Simulation summary

Q: What does HISS give for interstitially incorporated C close to where the Al2O3 film meets the 4H-SiC(0001) substrate (5.4 Å into the 4H-SiC from interface 2, the C face, (000-1), of 4H-SiC against Al2O3, bonded to 1 C + 2 Si at charge +2, bonded to 4 Si at charge -2, Fermi level at the VBM of 4H-SiC, against graphite) (remark: one site in one model; its depth differs with its charge; not checked against measurements)?
A: The defect formation energy E_f for q = +2 is 3.49 eV and the defect formation energy E_f for q = -1 is 9.43 eV.

Q: What does r2SCAN give for interstitial C near SiO2 on the (0001)/(000-1) faces of 4H-SiC, model 3 (0.6 Å into the amorphous SiO2 from interface 2, the C face, (000-1), of 4H-SiC against SiO2, bonded to 1 C + 1 O at charge +2, bonded to 1 C + 1 H + 1 O + 1 Si at charge -2, Fermi level at the VBM of 4H-SiC, against graphite) (remark: one site in one model; includes a wider rearrangement of the stack; a charge may be bound only by the small cell; not checked against measurements)?
A: The defect formation energy E_f for q = -1 is 4.93 eV.

Q: What does optB88-vdW//rev-vdW-DF2 give for Al(CH3)2 adsorbed on Al/Ir-terminated IrAl(110) precovered with 7.8 Cl per nm² (1.02 nm² cell) (remark: the same calculation in rev-vdW-DF2 missed its lab check on clean surfaces)?
A: The reaction energy of formation from solid aluminum, gaseous CH4 and gaseous H2 is -0.42 eV.

Q: What does r2SCAN give for interstitial O near the Al2O3/Ge(001) interface (0.1 Å into the amorphous Al2O3 from interface 2, the lower (001) face of Ge against Al2O3, bonded to 1 Al + 2 Ge at charge 0, bonded to 2 Ge at charge -2, Fermi level at the VBM of Ge, against O2 molecules) (remark: one site in one model; includes a wider rearrangement of the stack; its rebonding leaves an atom further out short of a bond; the defect moves or rebonds away from this site; not converged with the cell's size; not checked against measurements)?
A: The defect formation energy E_f for q = -1 is -0.68 eV and the defect formation energy E_f for q = -2 is -0.40 eV.

Q: What does RPBE//rev-vdW-DF2 give for SiF2N(CH3)2 on the Si/Ti-terminated C54 TiSi2(131) surface (a < b < c setting) (remark: the same calculation in rev-vdW-DF2 missed its lab check)?
A: The formation energy with respect to gaseous CH4, NH3, SiH4, HF and H2 is -1.24 eV.

Q: What does HISS give for a Si vacancy near the interface of pseudomorphic Ge on Si(001) (0.7 Å into the Si from interface 1, at a site bonded to 2 Ge + 2 Si, Fermi level at the VBM of Ge, against Si) (remark: one site in one model; a nearby site is lower; a lower state of another sort isn't counted; not checked against measurements)?
A: The defect formation energy E_f for q = 0 is 4.04 eV, the defect formation energy E_f for q = -1 is 3.99 eV and the defect formation energy E_f for q = -2 is 4.35 eV.

Q: What does optB88-vdW//rev-vdW-DF2 give for SiHI2 adsorbed on Si-terminated IrSi(011) (b < a < c) precovered with 19.1 Ir nm⁻² (1.57 nm² cell) (remark: the same calculation in rev-vdW-DF2 missed its lab check on clean surfaces; the surface itself rearranges; an adsorbed state may be short-lived)?
A: The formation energy relative to HI(g), SiH4(g) and H2(g) is -4.12 eV.

Task: estimate the rev-vdW-DF2 result for additional B adatom on Rh(211) already carrying 11.2 B atoms/nm² (1.78 nm² cell) (remark: this method missed its lab check on clean surfaces).
Answer: ΔE_form (ref. BH3(g) and H2(g)) -1.28 eV

Q: What does optB88-vdW//rev-vdW-DF2 give for Al(CH3)3I adsorbed on Al-terminated D023-ZrAl3(110) (remark: the same calculation in rev-vdW-DF2 missed its lab check; an adsorbate has partly split)?
A: The ΔE_form (ref. Al(s), CH4(g), HI(g), H2(g)) is -0.83 eV.

Q: What does r2SCAN+rVV10//rev-vdW-DF2 give for CH2C(CH)O adsorbed on Al/Cu-terminated η2-CuAl(001) (axes b < c < a) (remark: the same calculation in rev-vdW-DF2 missed its lab check)?
A: The formation energy relative to CH4(g), H2O(g) and H2(g) is 2.57 eV.

Task: estimate the rev-vdW-DF2 result for SiH3 adsorbed on Ru/Si-terminated CsCl-type RuSi(110) precovered with 2.1 tmm per nm² (0.97 nm² cell, tmm: trimethylenemethane) (remark: this method missed its lab check on clean surfaces).
Answer: ΔE_form (ref. SiH4(g) and H2(g)) -1.48 eV and adsorption energy relative to that on the clean surface (positive = destabilized) -0.14 eV

Task: estimate the RPBE//rev-vdW-DF2 result for Cp adsorbed on Si-terminated TaSi2(10-12) precovered with 15.7 Si per nm² (1.53 nm² cell) (remark: the same calculation in rev-vdW-DF2 missed its lab check on clean surfaces; the layer has a lower arrangement that the search missed; the layer is metastable).
Answer: ΔE_form (ref. CH4(g) and H2(g)) 6.24 eV and adsorption energy relative to that on the clean surface (positive = destabilized) -0.40 eV

Q: What does HISS give for N_O point defect close to the interface of amorphous Al2O3 on amorphous In3GaZn2O8 (0.1 Å into the amorphous In3GaZn2O8 from interface 1, at a site bonded to 1 Al + 1 Ga + 1 In, Fermi level at the VBM of amorphous In3GaZn2O8, against N2 molecules and O2 molecules) (remark: one site in one model; not converged with the cell's size; not checked against measurements)?
A: The defect formation energy E_f for q = +1 is 3.06 eV.

Q: What does r2SCAN+rVV10//rev-vdW-DF2 give for SiH2I on Si-terminated CoSi2(111) with 1.3 iPr-amd nm⁻² preadsorbed (1.49 nm² cell, iPr-amd: N,N'-diisopropylacetamidinate) (remark: the same calculation in rev-vdW-DF2 missed its lab check on clean surfaces)?
A: The formation energy relative to SiH4(g), HI(g) and H2(g) is -2.08 eV.

Q: What does RPBE//rev-vdW-DF2 give for AlH2Cp adsorbed on Al/Cu-terminated θ-CuAl2(101) (remark: the same calculation in rev-vdW-DF2 missed its lab check)?
A: The formation energy (against AlH2Cp(g)) is -0.56 eV and the reaction energy of formation from solid aluminum, gaseous CH4 and gaseous H2 is 6.60 eV.

Q: What does rev-vdW-DF2 give for Al(acac) adsorbed on Pt(111) (acac: acetylacetonate) (remark: this method missed its lab check)?
A: The ΔE_form (ref. Al(s), CH4(g), H2O(g), H2(g)) is 1.10 eV.

Task: estimate the optB88-vdW//rev-vdW-DF2 result for CHOH/Ir(211) with 1.6 acac nm⁻² preadsorbed (1.82 nm² cell, acac: acetylacetonate) (remark: the same calculation in rev-vdW-DF2 missed its lab check on clean surfaces; the layer has a lower arrangement that the search missed; the search may have missed a lower arrangement of the layer).
Answer: formation energy relative to CH4(g), H2O(g) and H2(g) 0.46 eV

Task: estimate the optB88-vdW//rev-vdW-DF2 result for Mo(NH3)P(PF3)3 adsorbed on Mo/N-terminated β-Mo2N(001) (remark: the same calculation in rev-vdW-DF2 missed its lab check; some starts fell apart, so it may be short-lived).
Answer: formation energy referenced to solid Mo and gas-phase HF, PH3, NH3 and H2 -10.58 eV

Q: What does r2SCAN+rVV10//rev-vdW-DF2 give for HCOO(ads) on I-precovered Mo(321) with an I areal density of 5.4 × 10^14 cm⁻² (1.11 nm² cell) (remark: the same calculation in rev-vdW-DF2 missed its lab check on clean surfaces; the layer rearranges into a higher form than its reference, and a lower one may exist)?
A: The formation energy relative to H2O(g), CH4(g) and H2(g) is 0.87 eV and the adsorption energy relative to that on the clean surface (positive = destabilized) is 1.26 eV.

Q: What does r2SCAN give for a near-interface Ga vacancy, SiO2 on (1-100) GaN (3.4 Å into the GaN from interface 2, at a site bonded to 4 N, Fermi level at the VBM of GaN, against α-Ga) (remark: one site in one model; the defect moves or rebonds away from this site; not checked against measurements)?
A: The defect formation energy E_f for q = +3 is 6.77 eV and the defect formation energy E_f for q = +2 is 7.18 eV.

Task: estimate the r2SCAN result for an oxygen vacancy close to the interface between amorphous SiO2 and (-201) β-Ga2O3 (1.2 Å into the β-Ga2O3 from interface 2, at a site bonded to 3 Ga + 1 Si, Fermi level at the VBM of β-Ga2O3, against O2 molecules) (remark: one site in one model; not converged with the cell's size; not checked against measurements).
Answer: defect formation energy E_f for q = +2 1.17 eV

Task: estimate the HSE06 result for Ga_Si near the Si3N4/Al0.25Ga0.75N polar-face interfaces (0.8 Å into the amorphous Si3N4 from interface 2, the N face, (000-1), of Al0.25Ga0.75N against Si3N4, at a site bonded to 4 N, Fermi level at the VBM of Al0.25Ga0.75N, against α-Ga and Si) (remark: one site in one model; a hybrid's energy for a metal is a doubtful reference; not checked against measurements).
Answer: defect formation energy E_f for q = 0 3.47 eV and defect formation energy E_f for q = -1 4.49 eV

Task: estimate the r2SCAN result for O interstitial near the amorphous Al2O3/amorphous InGaZnO4 interface (3.0 Å into the amorphous InGaZnO4 from interface 2, bonded to 1 In + 1 O + 1 Zn at charge 0, bonded to 1 Al + 2 In + 1 Zn at charge -2, Fermi level at the VBM of amorphous InGaZnO4, against O2 molecules) (remark: one site in one model; includes a wider rearrangement of the stack; not converged with the cell's size; its depth differs with its charge; not checked against measurements).
Answer: defect formation energy E_f for q = -2 1.99 eV

Q: What does r2SCAN give for the oxygen vacancy (V_O) close to the interface of indium-terminated InP(001) with HfO2 (1.2 Å into the amorphous HfO2 from interface 1, the upper cation-terminated (001) face of InP against HfO2, at a site bonded to 2 Hf + 1 In, Fermi level at the VBM of InP, against O2 molecules) (remark: one site in one model; a nearby site is lower; a lower state of another sort isn't counted; a lower structure may be missing; not checked against measurements)?
A: The defect formation energy E_f for q = +2 is 3.04 eV.

Q: What does RPBE//rev-vdW-DF2 give for CH2 adsorbed on Si-terminated MnP-type RhSi(011) (axes b < a < c) precovered with 8.8 CH3 per nm² (1.58 nm² cell) (remark: the same calculation in rev-vdW-DF2 missed its lab check on clean surfaces; the layer has a lower arrangement that the search missed; the search may have missed a lower arrangement of the layer)?
A: The ΔE_form (ref. CH4(g) and H2(g)) is 2.36 eV.

Q: What does optB88-vdW//rev-vdW-DF2 give for HfHCp(NH) adsorbed on Hf/N-terminated HfN(100) (remark: the same calculation in rev-vdW-DF2 missed its lab check)?
A: The ΔE_form (ref. Hf(s), CH4(g), NH3(g), H2(g)) is 1.59 eV.

Task: estimate the optB88-vdW//rev-vdW-DF2 result for H on tetragonal MoSi2(112), Si-terminated and precovered with 2.4 (CH3)3CN fragments/nm² (1.65 nm² cell) (remark: the same calculation in rev-vdW-DF2 missed its lab check on clean surfaces).
Answer: energy of formation from H2(g) -0.63 eV

Task: estimate the r2SCAN+rVV10//rev-vdW-DF2 result for the SiHC(CH3)(NCH3)2 adsorbate on a Ni/Si-terminated NiSi(010) slab (bulk axes b < a < c) (remark: the same calculation in rev-vdW-DF2 missed its lab check).
Answer: formation energy (gas-phase reference states: CH4, NH3, SiH4, H2) 2.63 eV

Q: What does r2SCAN give for interstitial O near the interface of Si4O5N2 on Si(001) (2.7 Å into the amorphous Si4O5N2 from interface 1, bonded to 1 N + 1 Si at charge 0, bonded to 2 Si at charge -2, Fermi level at the VBM of Si, against O2 molecules) (remark: one site in one model; not checked against measurements)?
A: The defect formation energy E_f for q = 0 is 0.14 eV and the defect formation energy E_f for q = -2 is 0.39 eV.

Task: estimate the HSE06 result for V_O near the HfO2/GaAs(110) interface (2.0 Å into the amorphous HfO2 from interface 1, the upper (110) face of GaAs against HfO2, at a site bonded to 3 Hf, Fermi level at the VBM of GaAs, against O2 molecules) (remark: one site in one model; a lower structure may be missing; not checked against measurements).
Answer: defect formation energy E_f for q = +2 5.51 eV

Task: estimate the r2SCAN result for an N vacancy near the interface of SiO2 on Si3N4 (model 2) (6.3 Å into the amorphous Si3N4 from interface 2, at a site bonded to 3 Si, Fermi level at the VBM of amorphous Si3N4, against N2 molecules) (remark: one site in one model; not checked against measurements).
Answer: defect formation energy E_f for q = +2 1.46 eV, defect formation energy E_f for q = +1 2.29 eV, defect formation energy E_f for q = 0 3.04 eV and defect formation energy E_f for q = -1 5.07 eV

Q: What does HISS give for N on O's site near the interface of amorphous HfO2 on amorphous In3GaZn2O8 (0.5 Å into the amorphous HfO2 from interface 1, at a site bonded to 2 Hf + 1 In + 1 Zn, Fermi level at the VBM of amorphous In3GaZn2O8, against N2 molecules and O2 molecules) (remark: one site in one model; includes a wider rearrangement of the stack; not checked against measurements)?
A: The defect formation energy E_f for q = +1 is 3.14 eV.